crystal  symmetry  theory  worst-axis resistivity scaling figure of merit ρ0 × λ [×10⁻¹⁶ Ω m²]
orthorhombic SrGa₃Sn  Imm2  DFT-r2SCAN  80.1